Calculated properties

Within r2SCAN+rVV10, Ca(001) on Sc-ended ScB2(0001) (aluminium diboride structure) is found to have a spacing of 3.10 Å.
ZnSnAs2(101) [I-42d] on an AgGaSe2(101) [I-42d] substrate was studied in r2SCAN+rVV10, where its interface dipole equals -0.30 eV.
Within r²SCAN, Ir-193 Moessbauer spectrometry of BaIr4Si4 (I4/m, no. 87) is found to have a quadrupole splitting (Ir) of 2.19 mm/s, a field gradient Vzz (Ir) of 13.7 ×10²¹ V/m² and a field gradient's asymmetry (Ir) of 0.45.
Yb3Ga5O12 garnet (at 600 K) was studied in r²SCAN, where its frequency below which heat is carried in 100 nm grains (50%) equals 48 cm-1 and its frequency below which heat is carried in 100 nm grains (90%) equals 155 cm-1.
A lead vacancy defect in PbAs2O6 (P-31m, no. 162) was studied in r2SCAN with HSE06 band edges, where its transition level above valence band (-1/-2) equals 0.33 eV and its transition level below conduction band (-1/-2) equals 3.53 eV.
Within r2SCAN+rVV10, PaSe4Br6 (P-1, no. 2) is found to have a hole mass (at 14° from the normal to the bc plane) of 14 m_e, a hole mass (at 22° from [011]) of 17 m_e and a hole mass (at 19° from b) of 25 m_e.
Pd4PtAu (P4/mmm) was studied in r²SCAN, where its field gradient Vzz (Pt) equals -0.26 ×10²¹ V/m², its field gradient's asymmetry (Pt) equals 0.00, its field gradient Vzz (Au) equals 1.42 ×10²¹ V/m², its field gradient's asymmetry (Au) equals 0.00, its quadrupole coupling size (Au) equals 18.8 MHz and its highest NQR line (Au) equals 9.39 MHz.
Within r²SCAN, TiPd4Pt (Cmmm) is found to have a field gradient Vzz (Pt) of -16.8 ×10²¹ V/m² and a field gradient's asymmetry (Pt) of 0.33.
SrLa12Co6 (Im-3, no. 204) was studied in r2SCAN + SOC, where its magnetic anisotropy constant equals 0.058 MJ/m³ and its magnetic anisotropy energy equals 0.034 meV per magnetic atom.
Within r2SCAN+rVV10, RbAg2IrCl8 (P-1, no. 2) is found to have a states at Fermi level with spin-orbit coupling of 0.32 per eV per atom.
Co2OF3 (Imma, no. 74) was studied in r2SCAN+U, where its hydrostatic bulk modulus equals 126 GPa.
ZrNb2Mn3 (P4/mmm, no. 123) was studied in r²SCAN, where its Curie temperature equals 1380 K, its mean field temperature equals 1700 K, its Curie Weiss temperature equals 1660 K, its magnon bandwidth equals 732 meV, its spin wave stiffness equals 1530 meV Å² and its exchange stiffness equals 29 pJ/m.
Within r2SCAN + SOC, MgZrCo (Cmcm, no. 63) is found to have a magnetic anisotropy constant of 0.050 MJ/m³ and a magnetic anisotropy energy of 0.017 meV per magnetic atom.
Within r2SCAN+rVV10 shifted to the HSE06 gap, NaHfCl14 (P1, no. 1) is found to have a refractive index at 589 nm of 1.68.
A platinum interstitial defect in amorphous TiO2 (mean over sites) was studied in HSE (remark: this method missed its lab check; a learned potential made the glass; only 3 of 6 sites gave a value), where its vertical level above valence band (charge +1 to 0) equals 3.80 eV and its vertical level below conduction band (charge +1 to 0) equals 0.44 eV.
Within r²SCAN, a neutral aluminum vacancy defect in Cr4AlB6 MAB phase (Al-rich) (remark: ends as Cr on Al's site, 4.2 Å from a vacancy of Cr) is found to have a formation energy of 2.20 eV.
Within r²SCAN, La2NiOsO6 (R-3, no. 148) is found to have a Curie temperature of 103 K, a mean field temperature of 147 K, a Curie Weiss temperature of -160 K and a magnon bandwidth of 50 meV.
Within r2SCAN+rVV10, BaMgBiSb (I4/mmm, no. 139) is found to have a field gradient's asymmetry (Bi) of 0.24.
Within r2SCAN + SOC, FeNi4 (I4/m, no. 87) is found to have an orbital moments (spins along c, Fe) of 0.055 μB and an orbital moments (spins along a, Fe) of 0.056 μB.
Within r²SCAN, a neutral tin vacancy defect in CZTS (Cu2ZnSnS4) (I-42m, no. 121) (Sn-rich) (remark: ends as Cu on Sn's site beside a vacancy of Cu) is found to have a change of net moment of 0.0 μB.
Within HSE06 + SOC, InGa5As4 (R3m) is found to have a undoped Seebeck coefficient (600 K) of 0 μV/K.
Nitrogen-site carbon in β-tantalum oxynitride (in the growth that favours it most) was studied in r2SCAN with HSE06 band edges, where its formation energy with Fermi level at valence band top (charge +2) equals -0.50 eV.
Oxygen-site fluorine in barium magnesium niobate (Ba3MgNb2O9) (P-3m1, no. 164) (site 6i at 0.17 0.83 0.67, in the growth that favours it most) was studied in r2SCAN with HSE06 band edges (remark: further charges may be stable), where its formation energy with Fermi level in mid gap equals -1.24 eV.
Ca8Bi3Sb3 (C2, no. 5) was studied in r2SCAN+rVV10, where its rms displacement at 298 K (Ca, a) equals 0.119 Å, its rms displacement at 298 K (Ca, b) equals 0.118 Å, its rms displacement at 298 K (Ca, c) equals 0.117 Å, its rms displacement at 298 K (Bi, a) equals 0.118 Å, its rms displacement at 298 K (Bi, b) equals 0.115 Å and its rms displacement at 298 K (Bi, c) equals 0.116 Å.
Within HSE, the nitrogen-strontium pair (N(O)–Sr(La)) in rhombohedral perovskite lanthanum aluminate (remark: N_O–Sr_La(+6) may not be converged; N_O–Sr_La(+5) may not be converged) is found to have a transition level above valence band (+6/+5) of 0.02 eV and a transition level below conduction band (+6/+5) of 5.44 eV.
Within r2SCAN+rVV10, Os-189 Moessbauer spectrometry of osmium tetrachloride (OsCl4) (Cmmm, no. 65) is found to have a quadrupole coupling (Os) of 3.50 mm/s, a field gradient Vzz (Os) of 4.91 ×10²¹ V/m² and a field gradient's asymmetry (Os) of 0.42.
Within HSE06 + SOC, holes in MgZn4S5 (P3m1) is found to have a Seebeck coefficient at 900 K (doping 1e+18 per cm³) of 698 μV/K, a Seebeck coefficient at 900 K (doping 1e+19 per cm³) of 501 μV/K, a Seebeck coefficient at 900 K (doping 1e+20 per cm³) of 308 μV/K and a Seebeck coefficient at 900 K (doping 1e+21 per cm³) of 143 μV/K.
Within r²SCAN, PbCl2-type thorium disulfide is found to have a hole polaron mass of 0.77 m_e.
Within r2SCAN+rVV10 with HSE06 band edges, Bi2Te3(0001) [R-3m] covered by Cu2HgSiSe4(010) [Pmn2_1] is found to have a valence offset (film less substrate) of -0.20 eV and a conduction offset (film less substrate) of 0.72 eV.
IrBr2Cl2 (P2/m, no. 10) was studied in r2SCAN+rVV10, where its states at Fermi level with spin-orbit coupling equals 0.41 per eV per atom.
Within r2SCAN with HSE06 band edges, a hafnium vacancy defect in ordered Hf0.25Zr0.75O2 (I-42m, no. 121) is found to have a unpaired electrons (charge 0) of 0.00.
VCoIr2 (P4/mmm, no. 123) was studied in r2SCAN + SOC, where its orbital moments (spins along c, Co) equals 0.055 μB and its orbital moments (spins along a, Co) equals 0.035 μB.